Calculations on braunite Mn₇SiO₁₂ with BLYP yield a lattice constant a of 9.621 Å and a lattice constant c of 18.899 Å. Experimentally, it has a = 9.44, c = 18.76 Å (braunite).